Computed values

Compound	Case	Method	Result
third transition state in the aqueous cleavage of the Sb-O bond of Sb(OH)2-OSb(OH)2 (a cluster model of the native oxide of a III-V compound of Sb) by F⁻	3 further explicit waters, etchant at 1 mol/L, associative path; at this point: H transfer	B3LYP-D4/C-PCM	Sb–O(leaving group) distance 2.546 angstrom; modulus of the imaginary frequency ω$_{i}$ 779 cm-1
gaseous Sb(OH)2⁻	singlet, anion of: dihydroxoantimony	ωB97X-D3(BJ)	distance from the antimony centre to a ligand oxygen atom 2.044 angstrom; O–Sb–O valence angle 96 deg
gaseous Sb(OEt)2	name: diethoxoantimony	ωB97X-D3(BJ)	distance from the antimony centre to a ligand oxygen atom 1.954 angstrom; O–Sb–O valence angle 97 deg
gaseous SbOF3⁻	doublet, anion of: trifluorooxoantimony	ωB97X-D3(BJ)	d(Sb–O) 1.830 angstrom; minimum center–ligand bond length r(Sb–F) 1.922 angstrom; longest center-to-ligand Sb–F distance 2.007 angstrom; θ$_{min}$(F–Sb–F) 86 deg; maximum F-Sb-F angle 136 deg; min ∠F-Sb-O 104 deg